DFT results

Fe2(PO4)F3 in C2, no. 5 | PBE | heat of formation: -1.90 eV per atom